First-principles data

Compound	Space group	Case	Functional	Energy of substitution [eV]
Sn5BiSe6	C2/m	Pb substituting for Sn (site 3 of 3), 1 in 20	PET-OMat-S (machine-learned potential)	-0.24
AuPt9Rh2	P4/mmm	Zn substitutional on Rh, 1/4 substitution	vdW-DF2	-1.21